Calculated properties

At the DFT (r2SCAN) level, Rb2HgGe (Cmcm) (temperature: 300) shows a largest eigenvalue of κ_lat (r2SCAN, phonon BTE, T = 300 K) of 0.68 W m-1 K-1, an isotope-pure κph at T = 300 K, averaged over directions (BTE, r2SCAN) of 0.59 W m-1 K-1, a r2SCAN BTE 4ph share of heat-carrying phonon scattering at T = 300 K of 20.0 %, a cutoff MFP giving half of the total lattice thermal conductivity at 300 K by the BTE with the r2SCAN meta-GGA of 5.4 nm, an a-axis lattice thermal conductivity at 300 K (r2SCAN, phonon BTE) of 0.68 W m-1 K-1 and a κL along b at 300 K (r2SCAN, phonon BTE) of 0.48 W m-1 K-1.
According to r²SCAN+rVV10, CuS3TmZn (R3m, #160) (temperature: 300) has a largest eigenvalue of κ_lat (r2SCAN, phonon BTE, T = 300 K) of 8.92 W m-1 K-1, an isotope-pure κph at T = 300 K, averaged over directions (BTE, r2SCAN) of 8.16 W m-1 K-1, a r2SCAN BTE 4ph share of heat-carrying phonon scattering at T = 300 K of 15.3 %, a cutoff MFP giving half of the total lattice thermal conductivity at 300 K by the BTE with the r2SCAN meta-GGA of 103.4 nm, an a-axis lattice thermal conductivity at 300 K (r2SCAN, phonon BTE) of 8.92 W m-1 K-1 and a κL along b at 300 K (r2SCAN, phonon BTE) of 8.92 W m-1 K-1.
According to r²SCAN+rVV10, AsCdSe3Tl (Pmn2_1, #31) (temperature: 300) has a largest eigenvalue of κ_lat (r2SCAN, phonon BTE, T = 300 K) of 0.44 W m-1 K-1, an isotope-pure κph at T = 300 K, averaged over directions (BTE, r2SCAN) of 0.42 W m-1 K-1, a r2SCAN BTE 4ph share of heat-carrying phonon scattering at T = 300 K of 15.5 %, a cutoff MFP giving half of the total lattice thermal conductivity at 300 K by the BTE with the r2SCAN meta-GGA of 19.1 nm, an a-axis lattice thermal conductivity at 300 K (r2SCAN, phonon BTE) of 0.44 W m-1 K-1 and a κL along b at 300 K (r2SCAN, phonon BTE) of 0.37 W m-1 K-1.
According to DFT (r2SCAN), GaAl4As5 (I-4) (temperature: 300) has a largest eigenvalue of κ_lat (r2SCAN, phonon BTE, T = 300 K) of 46.82 W m-1 K-1, an isotope-pure κph at T = 300 K, averaged over directions (BTE, r2SCAN) of 46.55 W m-1 K-1, a r2SCAN BTE 4ph share of heat-carrying phonon scattering at T = 300 K of 9.8 %, a cutoff MFP giving half of the total lattice thermal conductivity at 300 K by the BTE with the r2SCAN meta-GGA of 408.7 nm, an a-axis lattice thermal conductivity at 300 K (r2SCAN, phonon BTE) of 46.82 W m-1 K-1 and a κL along b at 300 K (r2SCAN, phonon BTE) of 46.82 W m-1 K-1.
According to r²SCAN+rVV10, Al2In2SnTe4 (C2, #5) (temperature: 300) has a largest eigenvalue of κ_lat (r2SCAN, phonon BTE, T = 300 K) of 4.32 W m-1 K-1, an isotope-pure κph at T = 300 K, averaged over directions (BTE, r2SCAN) of 3.74 W m-1 K-1, a r2SCAN BTE 4ph share of heat-carrying phonon scattering at T = 300 K of 8.0 %, a cutoff MFP giving half of the total lattice thermal conductivity at 300 K by the BTE with the r2SCAN meta-GGA of 137.5 nm, an a-axis lattice thermal conductivity at 300 K (r2SCAN, phonon BTE) of 4.08 W m-1 K-1 and a κL along b at 300 K (r2SCAN, phonon BTE) of 3.19 W m-1 K-1.
According to r²SCAN+rVV10, Ga2Sb4SiZn (I-4, #82) (temperature: 300) has a largest eigenvalue of κ_lat (r2SCAN, phonon BTE, T = 300 K) of 24.15 W m-1 K-1, an isotope-pure κph at T = 300 K, averaged over directions (BTE, r2SCAN) of 23.87 W m-1 K-1, a r2SCAN BTE 4ph share of heat-carrying phonon scattering at T = 300 K of 14.8 %, a cutoff MFP giving half of the total lattice thermal conductivity at 300 K by the BTE with the r2SCAN meta-GGA of 479.9 nm, an a-axis lattice thermal conductivity at 300 K (r2SCAN, phonon BTE) of 24.15 W m-1 K-1 and a κL along b at 300 K (r2SCAN, phonon BTE) of 24.15 W m-1 K-1.
According to DFT (r2SCAN), O4Si12ThY2 (R-3m, #166) (temperature: 300) has a largest eigenvalue of κ_lat (r2SCAN, phonon BTE, T = 300 K) of 24.07 W m-1 K-1, an isotope-pure κph at T = 300 K, averaged over directions (BTE, r2SCAN) of 19.17 W m-1 K-1, a r2SCAN BTE 4ph share of heat-carrying phonon scattering at T = 300 K of 5.7 %, a cutoff MFP giving half of the total lattice thermal conductivity at 300 K by the BTE with the r2SCAN meta-GGA of 40.7 nm, an a-axis lattice thermal conductivity at 300 K (r2SCAN, phonon BTE) of 24.07 W m-1 K-1 and a κL along b at 300 K (r2SCAN, phonon BTE) of 24.07 W m-1 K-1.
According to r²SCAN+rVV10, Ga3LiP4Sn (P3m1, #156) (temperature: 300) has a largest eigenvalue of κ_lat (r2SCAN, phonon BTE, T = 300 K) of 23.34 W m-1 K-1, an isotope-pure κph at T = 300 K, averaged over directions (BTE, r2SCAN) of 18.07 W m-1 K-1, a r2SCAN BTE 4ph share of heat-carrying phonon scattering at T = 300 K of 9.9 %, a cutoff MFP giving half of the total lattice thermal conductivity at 300 K by the BTE with the r2SCAN meta-GGA of 127.6 nm, an a-axis lattice thermal conductivity at 300 K (r2SCAN, phonon BTE) of 23.34 W m-1 K-1 and a κL along b at 300 K (r2SCAN, phonon BTE) of 23.34 W m-1 K-1.
According to DFT (r2SCAN), Ti5V2O13 (P-1) (temperature: 300) (remark: without scattering by spins) has a largest eigenvalue of κ_lat (r2SCAN, phonon BTE, T = 300 K) of 4.26 W m-1 K-1, an isotope-pure κph at T = 300 K, averaged over directions (BTE, r2SCAN) of 3.68 W m-1 K-1, an a-axis lattice thermal conductivity at 300 K (r2SCAN, phonon BTE) of 3.77 W m-1 K-1, a κL along b at 300 K (r2SCAN, phonon BTE) of 4.11 W m-1 K-1 and a lattice thermal conductivity κL in the c direction at 300 K from the phonon BTE with the r2SCAN functional of 3.15 W m-1 K-1.
At the DFT (r2SCAN) level, Ge3P4 (P-43m, #215) (temperature: 300) shows a largest eigenvalue of κ_lat (r2SCAN, phonon BTE, T = 300 K) of 24.60 W m-1 K-1, an isotope-pure κph at T = 300 K, averaged over directions (BTE, r2SCAN) of 29.91 W m-1 K-1, a r2SCAN BTE 4ph share of heat-carrying phonon scattering at T = 300 K of 6.8 %, a cutoff MFP giving half of the total lattice thermal conductivity at 300 K by the BTE with the r2SCAN meta-GGA of 104.8 nm, an a-axis lattice thermal conductivity at 300 K (r2SCAN, phonon BTE) of 24.60 W m-1 K-1 and a κL along b at 300 K (r2SCAN, phonon BTE) of 24.60 W m-1 K-1.
According to DFT (r2SCAN), Al2Be2O5 (Pna2_1, #33) (temperature: 300) has a largest eigenvalue of κ_lat (r2SCAN, phonon BTE, T = 300 K) of 27.04 W m-1 K-1, an isotope-pure κph at T = 300 K, averaged over directions (BTE, r2SCAN) of 19.88 W m-1 K-1, a r2SCAN BTE 4ph share of heat-carrying phonon scattering at T = 300 K of 3.0 %, a cutoff MFP giving half of the total lattice thermal conductivity at 300 K by the BTE with the r2SCAN meta-GGA of 74.1 nm, an a-axis lattice thermal conductivity at 300 K (r2SCAN, phonon BTE) of 14.66 W m-1 K-1 and a κL along b at 300 K (r2SCAN, phonon BTE) of 17.64 W m-1 K-1.
According to r²SCAN+rVV10, Cs3TaTe4 (Pnma, #62) (temperature: 300) has a largest eigenvalue of κ_lat (r2SCAN, phonon BTE, T = 300 K) of 0.18 W m-1 K-1, an isotope-pure κph at T = 300 K, averaged over directions (BTE, r2SCAN) of 0.17 W m-1 K-1, a r2SCAN BTE 4ph share of heat-carrying phonon scattering at T = 300 K of 25.0 %, a cutoff MFP giving half of the total lattice thermal conductivity at 300 K by the BTE with the r2SCAN meta-GGA of 2.5 nm, an a-axis lattice thermal conductivity at 300 K (r2SCAN, phonon BTE) of 0.15 W m-1 K-1 and a κL along b at 300 K (r2SCAN, phonon BTE) of 0.18 W m-1 K-1.
According to DFT (r2SCAN), O5Sc2Ti (Cmcm, #63) (temperature: 300) has a largest eigenvalue of κ_lat (r2SCAN, phonon BTE, T = 300 K) of 9.54 W m-1 K-1, an isotope-pure κph at T = 300 K, averaged over directions (BTE, r2SCAN) of 9.01 W m-1 K-1, a r2SCAN BTE 4ph share of heat-carrying phonon scattering at T = 300 K of 7.8 %, a cutoff MFP giving half of the total lattice thermal conductivity at 300 K by the BTE with the r2SCAN meta-GGA of 39.2 nm, an a-axis lattice thermal conductivity at 300 K (r2SCAN, phonon BTE) of 9.33 W m-1 K-1 and a κL along b at 300 K (r2SCAN, phonon BTE) of 8.13 W m-1 K-1.
At the r²SCAN+rVV10 level, AsPSrTh (R3m, #160) (temperature: 300, grain: 50) shows a largest eigenvalue of κ_lat (r2SCAN, phonon BTE, T = 300 K) of 8.71 W m-1 K-1, an isotope-pure κph at T = 300 K, averaged over directions (BTE, r2SCAN) of 7.67 W m-1 K-1, a r2SCAN BTE 4ph share of heat-carrying phonon scattering at T = 300 K of 5.4 %, a cutoff MFP giving half of the total lattice thermal conductivity at 300 K by the BTE with the r2SCAN meta-GGA of 46.7 nm, an a-axis lattice thermal conductivity at 300 K (r2SCAN, phonon BTE) of 8.71 W m-1 K-1 and a κL along b at 300 K (r2SCAN, phonon BTE) of 8.71 W m-1 K-1.
According to r²SCAN+rVV10, ordered GeSe0.875S0.125 (P-1, #2) has a largest eigenvalue of κ_lat (r2SCAN, phonon BTE, T = 300 K) of 6.68 W m-1 K-1.
At the DFT (r2SCAN) level, Pd2Sb2SrTi (I-42d, #122) (temperature: 300) shows a largest eigenvalue of κ_lat (r2SCAN, phonon BTE, T = 300 K) of 1.59 W m-1 K-1, an isotope-pure κph at T = 300 K, averaged over directions (BTE, r2SCAN) of 1.45 W m-1 K-1, a r2SCAN BTE 4ph share of heat-carrying phonon scattering at T = 300 K of 12.0 %, a cutoff MFP giving half of the total lattice thermal conductivity at 300 K by the BTE with the r2SCAN meta-GGA of 15.2 nm, an a-axis lattice thermal conductivity at 300 K (r2SCAN, phonon BTE) of 1.36 W m-1 K-1 and a κL along b at 300 K (r2SCAN, phonon BTE) of 1.36 W m-1 K-1.
According to r²SCAN+rVV10, AsO5V (P4/n, #85) (temperature: 300) has a largest eigenvalue of κ_lat (r2SCAN, phonon BTE, T = 300 K) of 11.59 W m-1 K-1, an isotope-pure κph at T = 300 K, averaged over directions (BTE, r2SCAN) of 9.13 W m-1 K-1, a r2SCAN BTE 4ph share of heat-carrying phonon scattering at T = 300 K of 5.2 %, a cutoff MFP giving half of the total lattice thermal conductivity at 300 K by the BTE with the r2SCAN meta-GGA of 36.4 nm, an a-axis lattice thermal conductivity at 300 K (r2SCAN, phonon BTE) of 11.59 W m-1 K-1 and a κL along b at 300 K (r2SCAN, phonon BTE) of 11.59 W m-1 K-1.
At the r²SCAN+rVV10 level, Bi3LaSr3 (P2_13, #198) (temperature: 300) shows a largest eigenvalue of κ_lat (r2SCAN, phonon BTE, T = 300 K) of 1.15 W m-1 K-1, an isotope-pure κph at T = 300 K, averaged over directions (BTE, r2SCAN) of 1.15 W m-1 K-1, a r2SCAN BTE 4ph share of heat-carrying phonon scattering at T = 300 K of 6.2 %, a cutoff MFP giving half of the total lattice thermal conductivity at 300 K by the BTE with the r2SCAN meta-GGA of 22.8 nm, an a-axis lattice thermal conductivity at 300 K (r2SCAN, phonon BTE) of 1.15 W m-1 K-1 and a κL along b at 300 K (r2SCAN, phonon BTE) of 1.15 W m-1 K-1.
At the DFT (r2SCAN) level, HfTiGeO6 (P21/c) (temperature: 300) shows a largest eigenvalue of κ_lat (r2SCAN, phonon BTE, T = 300 K) of 5.01 W m-1 K-1, an isotope-pure κph at T = 300 K, averaged over directions (BTE, r2SCAN) of 3.90 W m-1 K-1, a r2SCAN BTE 4ph share of heat-carrying phonon scattering at T = 300 K of 6.0 %, a cutoff MFP giving half of the total lattice thermal conductivity at 300 K by the BTE with the r2SCAN meta-GGA of 24.5 nm, an a-axis lattice thermal conductivity at 300 K (r2SCAN, phonon BTE) of 3.27 W m-1 K-1 and a κL along b at 300 K (r2SCAN, phonon BTE) of 5.01 W m-1 K-1.
At the r²SCAN+rVV10 level, ordered CdSnAs0.5P1.5 (C2, #5) shows a largest eigenvalue of κ_lat (r2SCAN, phonon BTE, T = 300 K) of 12.71 W m-1 K-1 and a κL enhancement of the isotopically pure crystal over natural abundance at 300 K in r2SCAN with van der Waals interactions of 2.5 %.
According to DFT (r2SCAN), B6CaN4O4 (C2/c, #15) (temperature: 300) has a largest eigenvalue of κ_lat (r2SCAN, phonon BTE, T = 300 K) of 19.55 W m-1 K-1, an isotope-pure κph at T = 300 K, averaged over directions (BTE, r2SCAN) of 11.71 W m-1 K-1, a r2SCAN BTE 4ph share of heat-carrying phonon scattering at T = 300 K of 13.3 %, a cutoff MFP giving half of the total lattice thermal conductivity at 300 K by the BTE with the r2SCAN meta-GGA of 13.3 nm, an a-axis lattice thermal conductivity at 300 K (r2SCAN, phonon BTE) of 6.82 W m-1 K-1 and a κL along b at 300 K (r2SCAN, phonon BTE) of 19.55 W m-1 K-1.
According to DFT (r2SCAN), CoS2Zn (I-42d, #122) (temperature: 300) (remark: without scattering by spins) has a largest eigenvalue of κ_lat (r2SCAN, phonon BTE, T = 300 K) of 36.58 W m-1 K-1, an isotope-pure κph at T = 300 K, averaged over directions (BTE, r2SCAN) of 38.10 W m-1 K-1, an a-axis lattice thermal conductivity at 300 K (r2SCAN, phonon BTE) of 35.06 W m-1 K-1, a κL along b at 300 K (r2SCAN, phonon BTE) of 35.06 W m-1 K-1 and a lattice thermal conductivity κL in the c direction at 300 K from the phonon BTE with the r2SCAN functional of 36.58 W m-1 K-1.
According to DFT (r2SCAN), LaO2TeY (I4mm, #107) (temperature: 300, grain: 20) has a largest eigenvalue of κ_lat (r2SCAN, phonon BTE, T = 300 K) of 6.60 W m-1 K-1, an isotope-pure κph at T = 300 K, averaged over directions (BTE, r2SCAN) of 5.26 W m-1 K-1, a r2SCAN BTE 4ph share of heat-carrying phonon scattering at T = 300 K of 10.2 %, a cutoff MFP giving half of the total lattice thermal conductivity at 300 K by the BTE with the r2SCAN meta-GGA of 9.5 nm, an a-axis lattice thermal conductivity at 300 K (r2SCAN, phonon BTE) of 6.60 W m-1 K-1 and a κL along b at 300 K (r2SCAN, phonon BTE) of 6.60 W m-1 K-1.
At the DFT (r2SCAN) level, Al2F9In (P321, #150) shows a largest eigenvalue of κ_lat (r2SCAN, phonon BTE, T = 300 K) of 5.18 W m-1 K-1.